First-principles data

## RuAl6 (Cmcm, #63)
DFT (r2SCAN) results
calculated bandgap: 0.00 eV

## Sr4CaSi2Sb (I4/mcm, #140)
DFT (r2SCAN) results
ρ: 3.65 g/cm³
energy relative to competing phases: 1 meV/atom
cohesive energy per atom: 3.41 eV atom⁻¹
electronic density of states at the Fermi level N(E_F): 0.05 per eV per atom

## Mg4HfTi3N8 (R-3m)
r2SCAN+rVV10 results
G: 166 GPa
Young's modulus (Y): 396 GPa

## (106) CdS2 surface (Pbca, #61)
r2SCAN+rVV10 results
γ_surf: 0.57 J/m^2

## (31-42) skutterudite Rh2Ge3Se3 surface
r2SCAN+rVV10 results
γ_surf: 1.25 J/m^2

## Mg8Ni7ZnBi8 (F-43m)
r2SCAN+rVV10 results
magnetic moment: 0.00 μB/atom

## Sc4O5 (I4/m), no spin
DFT (r2SCAN) results
bulk modulus B: 171 GPa

## NaSr4GaAs2Te3 (P2_1/c, #14)
r2SCAN+rVV10 results
ΔH_f: -1.49 eV atom⁻¹